the gas-phase dissociative electron attachment e⁻ + tmeda → (CH3)2NCH2CH2 + NMe2⁻ (parent molecule: tetramethylethylenediamine) was studied in CCSD(T)//ωB97X-D3(BJ) (remark: not checked against measurements), where its thermochemical threshold at 0 K equals 2.80 eV.
Zr2Ga (space group I4/mcm) (r2SCAN structure) was studied in HSE06 hybrid DFT, where its (ρ₀λ)_a, constant mean free path equals 15.4 ×10⁻¹⁶ Ω m², its product of bulk resistivity and electron mean free path for current along c, with constant mean free path equals 9.07 ×10⁻¹⁶ Ω m² and its resistivity × mean free path (constant MFP, based on direction-averaged conductivity) equals 12.5 ×10⁻¹⁶ Ω m².
Within r²SCAN with semicore states, an O atom (bonded to 4 In at 2.11 to 2.26 Å) in non-crystalline In-Ga oxide of metal composition In:Ga = 3:1 (defect-free, quenched sample 1) (remark: such values missed their lab check; a learned potential made the glass) is found to have a ¹⁷O quadrupolar coupling constant C_Q of -2.76 MHz.
As on Si's site next to interstitial O in α-quartz SiO2 (space group P3221) (charge +1, C1 symmetry, local vibrational mode: the only one, in a phonon gap) was studied in r2SCAN meta-GGA, where its fractional contribution to the kinetic energy of the mode from one oxygen atom located 1.47 Å from the defect oxygen equals 0.51, its proportion of the vibrational mode's kinetic energy localised on the oxygen of the defect equals 0.30, its kinetic energy fraction of the mode localized on a Si atom near the defect equals 0.08 and its angle between the c axis and the displacement of the defect O atom equals 30 deg.
Within PBE0-D3(BJ)//ωB97X-D3(BJ), the reactant complex of the gas-phase reaction C6H5NH2 + cyclo[OSiH2OSiH2] → C6H5NHSiH2OSiH2OH (singlet; second reactant: a molecular model of a siloxane ring of two Si; surface modeled: silica) (remark: not checked against measurements) is found to have an enthalpy change from the free reactants at 298 K of -40.0 kJ mol⁻¹.
Within PBEsol on rescaled r²SCAN geometries, a free-standing (110) slab, 1.9 nm thick, of RuAl (space group Pm-3m) (9 atomic layers, with 7.9 F atoms/nm² adsorbed in an ordered layer on the top face, 300 K, current along [001]) (remark: not checked against measurements) is found to have a width-normalised ballistic conductance for a chemical potential shift of -0.2 eV of 28.5 G₀/nm, a width-normalised ballistic conductance for a chemical potential shift of -0.1 eV of 28.2 G₀/nm, a width-normalised ballistic conductance for a chemical potential shift of +0.1 eV of 27.1 G₀/nm and a width-normalised ballistic conductance for a chemical potential shift of +0.2 eV of 23.4 G₀/nm.
Within r²SCAN+rVV10//rev-vdW-DF2, Ti(CH3CH(CH2)CH3)Cl3* → TiCl3* + CH3CH(CH2)CH3* on the Al-terminated γ-TiAl(110) surface (remark: the same calculation in rev-vdW-DF2 missed its lab check; the slab's lower magnetic state isn't used) is found to have an activation energy (Ea) relative to the adsorbed reactant state of 0.67 eV.
the aqueous-phase reaction between Si(OH)3(NHCH3) and HF forming CH3(NH2) and SiF(OH)3 (undissociated molecules at 1 mol/L in pure water, no explicit solvent) was studied in ωB97M-V/SMD//B3LYP-D4 (remark: checked against only a few measurements; the continuum hydrates HF too weakly), where its ΔrG(25 °C) equals -85.4 kJ mol⁻¹ and its electronic reaction energy equals -81.5 kJ mol⁻¹.
the gas-phase dissociative electron attachment e⁻ + NsBu2 → CH3CH2CH(CH3)N + CH3CHCH2CH3⁻ (parent molecule: di-sec-butylaminyl radical) was studied in r²SCAN-D4//ωB97X-D3(BJ) (remark: not checked against measurements), where its thermochemical threshold at 0 K equals 3.23 eV.
An O atom (bonded to 3 In and 1 Ga; 3.67 Å from the defect) at an O vacancy holding two H (charge 0; as two H on metals; the missing O was bonded to 2 In and 2 Zn; nearest metals Zn at 2.0 Å, In at 2.1 Å, In at 2.2 Å, Zn at 2.5 Å and Zn at 3.4 Å) in amorphous mixed oxide of indium, gallium and zinc in the atomic proportions 2:1:1 was studied in r2SCAN meta-GGA (remark: not checked against measurements; a learned potential made the glass; with the core hole its sign may differ), where its O 1s BE shift (initial state only) vs. mean O BE of the defect-free film equals 0.86 eV and its initial-state chemical shift of the O 1s XPS binding energy from the same atom's defect-free value equals 0.24 eV.
Within rev-vdW-DF2//r²SCAN+rVV10, the reaction HfCp(NMe2)3 → C11H22HfN3* + H* (by C-H scission; HfCp(NMe2)3 = (cyclopentadienyl)tris(dimethylamido)hafnium) at a full inhibitor layer of isopropanol (bound by iPrOH → C3H7O* + ½ H2; 3.8 per nm²), less one molecule per cell, on Ru (0001), bare (1.57 nm² cell) (remark: not checked against measurements; the inhibitors move aside, over an unknown barrier) is found to have a reaction energy to the adsorbed products, relative to the separated reactants of -1.20 eV.
Within PBEsol ΔSCF on r²SCAN+rVV10 geometries, an N atom (in C6H18N3Ti; bonded to 2 C and Ti, and to Mo of the surface) of the adsorbed product of the step Ti(NMe2)4 → Ti(NMe2)3* + NMe2* on Mo(110), with half a layer of O in threefold hollows (2×1) (coverage 0.89 per nm²) (remark: not checked against measurements; the product may have lower forms) is found to have a N 1s BE shift vs. N bonded to 2 C and Ti in Ti(NMe2)4(g) (adsorbate-free surface WF added) of 0.50 eV.
the Σ13 (001) twist grain boundary in fcc Al was studied in RPBE (remark: not checked against measurements), where its work of separation equals 1.38 J/m2.
Boron at an interstitial site (B_i) in zinc blende Si0.5Ge0.5 (an ordered alloy, charge 0, spin 1/2, about Cs symmetry, nucleus: Ge with 4 Si at 2.41 to 2.47 Å, 3.47 Å from the atom with the most spin) was studied in HSE06 hybrid DFT (remark: this charge is never the stable one; the isotropic part lacks core polarization), where its smallest-magnitude principal value of the ⁷³Ge hyperfine tensor equals -21.7 MHz, its ⁷³Ge principal hyperfine coupling constant of intermediate magnitude equals -23.5 MHz and its ⁷³Ge A-tensor eigenvalue of largest magnitude equals -24.1 MHz.
An O atom (bonded to 1 In and 3 Zn; 2.71 Å from the defect) at an O vacancy holding two H (charge 0; as two H on metals; the missing O was bonded to 2 In, 1 Ga and 1 Zn; nearest metals Ga at 1.8 Å, In at 2.2 Å, In at 2.3 Å, Zn at 2.3 Å and In at 3.6 Å) in a-InGaZnO4 (cooling rate 270 K/ps) was studied in r2SCAN meta-GGA (remark: not checked against measurements; a learned potential made the glass; with the core hole its sign may differ), where its O 1s BE shift (initial state only) vs. mean O BE of the defect-free film equals 0.78 eV and its initial-state chemical shift of the O 1s XPS binding energy from the same atom's defect-free value equals 0.51 eV.
ZrRuP (space group Pnma) (r2SCAN structure, axes b < a < c) was studied in HSE06 hybrid DFT, where its ballistic conductance per unit area across the (001) plane equals 0.455 ×10¹⁵ S/m², its ballistic conductance per unit area across the (100) plane equals 0.383 ×10¹⁵ S/m², its ballistic conductance per unit area across the (010) plane equals 0.408 ×10¹⁵ S/m², its ballistic conductance per unit area across the (110) plane equals 0.371 ×10¹⁵ S/m², its ballistic conductance per unit area across the (101) plane equals 0.434 ×10¹⁵ S/m² and its ballistic conductance per unit area across the (011) plane equals 0.430 ×10¹⁵ S/m².
Nitrogen at an interstitial site (N_i) in zinc blende GaAs (space group F-43m) (charge 0, spin 1/2, about C2v symmetry, nucleus: As with 4 Ga at 2.43 to 2.46 Å, 3.67 Å from the atom with the most spin, mean of 4 alike) was studied in DD-PBE0 on HSE06 geometries, where its ⁷⁵As nuclear quadrupole coupling constant equals 14.0 MHz and its net unpaired spin inside the atomic Voronoi polyhedron equals 0.023 electrons.
the aqueous scission of the silicon–oxygen bond in Si(OH)3-OSiH3 (a molecular model for SiO2) by H3PO4 in the presence of H3O⁺ (3 further explicit waters, etchant at 1 mol/L, its parts already together, associative path) was studied in ωB97M-V/C-PCM//B3LYP-D4 (remark: this method missed its lab check), where its relative Gibbs energy of the post-reaction complex (25 °C, separated reactants as zero) equals 29.2 kJ mol⁻¹.
The ligand transfer F* + Ga(CH3)3 → CH3* + GaF(CH3)2, which hands CH3 to a top Al atom (originally bonded to 3 O and 3 F) on fluorinated α-Al2O3(0001), with 15.3 F per nm² (1.37 nm² cell) was studied in r²SCAN+rVV10 (remark: not checked against measurements), where its energy of adsorption before the reaction step (negative if bound) equals -0.40 eV.
Phosphorus on the hafnium site (P_Hf) in ordered Hf0.5Zr0.5O2 (space group Cmmm) was studied in DD-RSH-CAM (remark: this method missed its lab check), where its (-1/+1) defect level above the top of the valence band equals 4.40 eV and its (-1/+1) defect level below the bottom of the conduction band equals 2.05 eV.
the gas-phase reaction e + MnI2 → MnI + I⁺ + 2e was studied in r²SCAN-D4//ωB97X-D3(BJ) (remark: not checked against measurements; includes a large, rough spin-orbit shift), where its thermochemical threshold at 0 K equals 13.62 eV.
annealed fcc Rh(110) surface with 8.2 randomly deposited O atoms per nm² (mean of 2 samples, 123 Å² surface cell) was studied in PBEsol + Boltzmann transport (remark: the same calculation in r2SCAN missed its lab check), where its diffuse scattering fraction 1 - p (0 for specular scattering) equals 0.882, its current-direction-averaged slope of film resistivity versus inverse thickness per surface, thick-film limit equals 5.29 μΩ cm nm, its one surface's contribution to (ρ − ρ0)d in a thick film with current along [1-10] equals 3.84 μΩ cm nm and its one surface's contribution to (ρ − ρ0)d in a thick film with current along [001] equals 6.74 μΩ cm nm.
the dissociation of adsorbed SiCl2OCH3 into adsorbed CH3O and SiCl2 on the Si-terminated NbSi2(10-12) surface was studied in harmonic transition-state theory on optB88-vdW//rev-vdW-DF2 (remark: the same calculation in rev-vdW-DF2 missed its lab check on barriers), where its 200 °C forward rate constant, log10(k/s⁻¹) equals 8.2, its 300 °C forward rate constant, log10(k/s⁻¹) equals 9.0, its 400 °C forward rate constant, log10(k/s⁻¹) equals 9.7 and its base-10 logarithm of the per-site reverse rate constant in s⁻¹ at 300 °C and unit coverages equals 9.8.
Within ωB97M-V//ωB97X-D3(BJ), the dissociative attachment of a free electron to PH2(NCO) (gas phase, products PH(NCO)⁻ and H) (remark: not checked against measurements) is found to have a thermochemical threshold at 0 K of 1.69 eV.
HF adsorbed on clean Si(100)-(2×2), primitive cell, buckled dimers (coverage 0.85 per nm², intact) was studied in rev-vdW-DF2//r²SCAN+rVV10 (remark: the same calculation in r2SCAN+rVV10 missed its lab check; at best metastable, as a reacted form is lower in r2SCAN+rVV10), where its binding energy to the surface (negative if bound) equals -0.30 eV.
Within r²SCAN-D4//PBE0-D3(BJ), the gas-phase reaction cyclo[C(CH2CH3)CH2CH2CHCHCH] → cyclo[C(CH2CH3)CH2CHCHCHCH] + H (remark: not checked against measurements) is found to have a reaction enthalpy ΔrH at T = 298 K of 285.3 kJ mol⁻¹.
the reaction Al(NH2)2(g) → Al(NH2)(g) + NH2(g) was studied in ωB97M-V//ωB97X-D3(BJ) (remark: not checked against measurements), where its D_0 equals 2.47 eV.
Oxygen at a substitutional site (O_C) in cubic diamond (C) (charge -1, 1 unpaired electron, no free-carrier scattering) was studied in PBEsol (partly with r²SCAN force constants) + T-matrix and Boltzmann transport (remark: the same calculation in r2SCAN missed its lab check on dopants that give free carriers; leaves out scattering by the defect's spin or reorientation; rough, as its spin state depends on the k-points), where its defect density threshold for 10% suppression of κph at T = 300 K equals 1.7e+18 per cm³ and its defect density threshold for 50% suppression of κph at T = 300 K equals 2.5e+19 per cm³.
Within r²SCAN with HSE06 band edges, F on O's site in monoclinic HfO2 (space group P21/c) (on the 4e site with 3 Hf + 1 O neighbours at a mean 2.19 Å, with the pure elements as reservoirs) (remark: not checked against measurements) is found to have an E_form (EF at midgap) of -0.81 eV and a favored charge state for the Fermi level at the gap center of 1 e.
An In atom (bonded to 5 O and 1 H; to 6 O without the defect; 1.95 Å from the defect) at an O vacancy holding two H (charge +2; as one H on metal and a hydroxyl; the missing O was bonded to 4 In and 1 Zn; nearest metals Zn at 2.0 Å, In at 2.3 Å, In at 2.6 Å, In at 2.7 Å and In at 2.8 Å) in amorphous In-Zn oxide (In:Zn = 5:1) was studied in r2SCAN meta-GGA (remark: such values missed their lab check, which had only other elements; a learned potential made the glass), where its C_Q(¹¹⁵In) equals -105 MHz and its quadrupole asymmetry parameter η equals 0.64.
A surface Cu atom (bonded to 8 Cu, and to Si of the adsorbate; level with the adsorbate-free surface's top heavy atom) beside reacted SiH4 (split into SiH2 (on Cu) and 2 × H (on Cu)) on bare (100)-oriented copper surface (coverage 0.99 per nm²) was studied in r²SCAN on r²SCAN+rVV10 geometries (remark: other products may be lower), where its ground-state QTAIM charge of Cu equals -0.04 e and its Bader charge on Cu in the core-hole state, including the charge of the hole equals 0.44 e.
Within RPBE, the •Si≡O3 defect near the interface of SiO2 on Si-strained Si0.75Ge0.25(110) (4.3 Å into the amorphous SiO2 from interface 2, total charge 0, reaction: Si• + NH3 → Si-NH2 + H) (remark: one path at one site in one model; the bonds that change differ from those named; an end point may not be fully relaxed; the products have a lower arrangement; not checked against measurements) is found to have a final-state energy relative to the isolated neutral dangling bond and gas-phase NH3 of 0.80 eV.